DFT results

r2SCAN+rVV10//rev-vdW-DF2 predicts that solid Ga(tBu)3 (molecular crystal, space group P21/c, 8 formula units per primitive cell, hypothetical packing copied from the Al analogue, an ordered model of a disordered crystal) (remark: the same calculation in rev-vdW-DF2 missed its lab check on differences between like compounds) has an electronic energy change on sublimation (no vibrational terms) of 94.0 kJ mol⁻¹ and an estimated sublimation enthalpy ΔH_sub at 298 K (static ΔE_sub − 2RT) of 89.0 kJ mol⁻¹.
r2SCAN+rVV10//rev-vdW-DF2 gives solid Hf(C5H4Me)2Cl2 (orthorhombic molecular crystal, Pnma (No. 62), Z = 4) (remark: the same calculation in rev-vdW-DF2 missed its lab check on differences between like compounds) an electronic energy change on sublimation (no vibrational terms) of 126.7 kJ mol⁻¹ and a molar enthalpy of sublimation at T = 298 K of 121.5 kJ mol⁻¹.
r2SCAN+rVV10//rev-vdW-DF2 gives solid Ti(C13H21)Cl3 (C13H21 has SMILES CCCC[c-]1c(C)c(C)c(C)c1C) (molecular solid, Pbca (No. 61), 8 formula units per unit cell) (remark: the same calculation in rev-vdW-DF2 missed its lab check on differences between like compounds) an electronic energy change on sublimation (no vibrational terms) of 133.4 kJ mol⁻¹ and an estimated sublimation enthalpy ΔH_sub at 298 K (static ΔE_sub − 2RT) of 128.5 kJ mol⁻¹.
r2SCAN-D4//rev-vdW-DF2 predicts that solid Al2(tmeda)(Me)6 (P21/c molecular crystal with 2 formula units in the primitive unit cell) (remark: the same calculation in rev-vdW-DF2 missed its lab check on differences between like compounds) has an electronic energy change on sublimation (no vibrational terms) of 127.1 kJ mol⁻¹, a molar enthalpy of sublimation at T = 298 K of 121.4 kJ mol⁻¹ and a ΔE_disp (D4 part of the static sublimation energy) of 66.8 kJ mol⁻¹.
r2SCAN+rVV10//rev-vdW-DF2 gives Yb(C5H5)3 in the solid state (molecular lattice, space group P212121, primitive-cell Z = 4) (remark: the same calculation in rev-vdW-DF2 missed its lab check on differences between like compounds) an electronic energy change on sublimation (no vibrational terms) of 127.1 kJ mol⁻¹ and a molar enthalpy of sublimation at T = 298 K of 121.4 kJ mol⁻¹.
r2SCAN+rVV10//rev-vdW-DF2 predicts that the sublimation Hf2(C6H18N4Si)2(NMe2)4(s) → Hf2(C6H18N4Si)2(NMe2)4(g) (C6H18N4Si has SMILES CN(C)[Si]([N-2])(N(C)C)N(C)C) (molecular crystal, space group P21/c, 2 formula units per primitive cell) (remark: the same calculation in rev-vdW-DF2 missed its lab check on differences between like compounds) has an electronic energy change on sublimation (no vibrational terms) of 201.9 kJ mol⁻¹ and a molar enthalpy of sublimation at T = 298 K of 198.4 kJ mol⁻¹.
PBE0-D4//rev-vdW-DF2 predicts that solid In(C7H13N2)(Me)2 (C7H13N2 has SMILES CN=C(C)C=C(C)[N-]C) (molecular crystal, space group P21212, hypothetical packing copied from the Al analogue) (remark: the same calculation in rev-vdW-DF2 missed its lab check on differences between like compounds; the real compound may be bridged, and far less volatile) has an electronic energy change on sublimation (no vibrational terms) of 92.2 kJ mol⁻¹, a molar enthalpy of sublimation at T = 298 K of 85.6 kJ mol⁻¹ and a ΔE_disp (D4 part of the static sublimation energy) of 93.2 kJ mol⁻¹.
r2SCAN-D4//rev-vdW-DF2 gives solid Ru(C9H11O)(C5H5) (C9H11O has SMILES CCCC([O-])=C1C=CC=C1) (molecular crystal, space group P212121, 4 formula units per primitive cell, hypothetical packing copied from the Fe analogue) (remark: the same calculation in rev-vdW-DF2 missed its lab check on differences between like compounds) an electronic energy change on sublimation (no vibrational terms) of 105.7 kJ mol⁻¹, an estimated sublimation enthalpy ΔH_sub at 298 K (static ΔE_sub − 2RT) of 100.8 kJ mol⁻¹ and a ΔE_disp (D4 part of the static sublimation energy) of 63.3 kJ mol⁻¹.
rev-vdW-DF2 predicts that solid Sn(C6H12NS2)2(C4H9)2 (C6H12NS2 has SMILES CCCCN(C)C(=S)[S-], C4H9 has SMILES [CH2-]CCC) (C2/c molecular crystal with 2 formula units in the primitive unit cell) (remark: this method missed its lab check on differences between like compounds; this functional's sublimation energies depend on the pseudopotentials) has an electronic energy change on sublimation (no vibrational terms) of 195.5 kJ mol⁻¹, a molar enthalpy of sublimation at T = 298 K of 192.5 kJ mol⁻¹, a negative of the intermolecular lattice energy of 208.4 kJ mol⁻¹ and a molecular relaxation energy (gas-phase minimum minus isolated molecule at its crystal geometry) of -12.9 kJ mol⁻¹.
r2SCAN-D4//rev-vdW-DF2 predicts that solid C8H12O8Si (SMILES CC(=O)O[Si](OC(C)=O)(OC(C)=O)OC(C)=O) (molecular crystal, space group P-421c, 2 formula units per primitive cell) (remark: the same calculation in rev-vdW-DF2 missed its lab check on differences between like compounds) has an electronic energy change on sublimation (no vibrational terms) of 123.8 kJ mol⁻¹, a molar enthalpy of sublimation at T = 298 K of 118.6 kJ mol⁻¹ and a ΔE_disp (D4 part of the static sublimation energy) of 58.7 kJ mol⁻¹.
r2SCAN+rVV10//rev-vdW-DF2 predicts that solid Co(C6H12N3S2)3 (C6H12N3S2 has SMILES CN(C)C(=S)N=C([S-])N(C)C) (molecular crystal, space group Pca21, 4 formula units per primitive cell) (remark: the same calculation in rev-vdW-DF2 missed its lab check on differences between like compounds) has an electronic energy change on sublimation (no vibrational terms) of 247.5 kJ mol⁻¹ and a molar enthalpy of sublimation at T = 298 K of 240.4 kJ mol⁻¹.
r2SCAN+rVV10//rev-vdW-DF2 predicts that W(C2H4)2(CO)4 in the solid state (molecular crystal, space group Aea2, 2 formula units per primitive cell) (remark: the same calculation in rev-vdW-DF2 missed its lab check on differences between like compounds) has an electronic energy change on sublimation (no vibrational terms) of 84.8 kJ mol⁻¹ and a molar enthalpy of sublimation at T = 298 K of 79.1 kJ mol⁻¹.